Task: estimate the r2SCAN ΔSCF on r2SCAN+rVV10 geometries result for a surface Al atom (bonded to 3 O, and to C of the adsorbate; 0.2 Å below the adsorbate-free surface's top heavy atom) beside reacted AlMe2Cl (split into C2H6Al (on Al and O) and Cl (on Al)) on bare amorphous Al2O3 (coverage 0.90 per nm²) (remark: its lab check passed, but had no case like this; one small patch, and a learned potential made the glass; its calibration, in a metal, may not carry over; other products may be lower).
Answer: Al 2p3/2 binding energy (referenced to the vacuum level of the adsorbate-free surface, calibrated to one measured line) 80.32 eV

Task: estimate the a mean-field microkinetic model on optB88-vdW//rev-vdW-DF2 (worse than guessing on published processes) result for thermal ALD of Ir on Ir(111) from Ir(acac)3, then CH3CH(CH3)OH (doses: 10 Pa for 2 s then 100 Pa for 10 s, with 5 s purges, acac: acetylacetonate) (remark: this model missed its lab check; the model has no sink for the precursor's carbon, so any that stays limits growth; no growth of Ir, with solid C favoured; that may be false, as this functional puts deposition too far uphill).
Answer: net growth per cycle of iridium at a deposition temperature of 100 °C 0.00 atoms/nm², net growth per cycle of iridium at a deposition temperature of 200 °C 0.00 atoms/nm², net growth per cycle of iridium at a deposition temperature of 300 °C 0.00 atoms/nm² and net growth per cycle of iridium at a deposition temperature of 400 °C 0.00 atoms/nm²

Q: What does r2SCAN on r2SCAN+rVV10 geometries give for a C atom (bonded to 3 H and Al; one of 2 alike) of intact adsorbed AlHMe2 on (2×1)-reconstructed Si(100) surface with one Si–OH and one Si–H per dimer, all Si–OH on the same side of the row (at a coverage of 0.85/nm²)?
A: The Bader effective charge of carbon in the ground state is -0.65 e, the final-state Bader charge of C, including the core-hole charge is -1.37 e and the Bader electrons gained by the adsorbate upon core-hole creation (overestimates the charge transfer) is 0.08.

Q: What does HISS give for a substitutional Be impurity at the Si site in 4H-silicon carbide (hexagonal Si site, spin moment 2 μB in charge state 0 and 1 μB in charge state -1) (remark: the spin is unsure; the carrier changes its orbital on the way; from an extrapolated curve; such barriers missed their lab check, and real ones can be far lower)?
A: The Marcus-theory energy barrier to electron capture, initial charge 0 is 2.32 eV, the classical barrier to hole trapping by the defect in charge state -1, from configuration-coordinate curves is 0.00 eV and the Marcus-theory energy barrier to hole capture, initial charge -1 is 0.00 eV.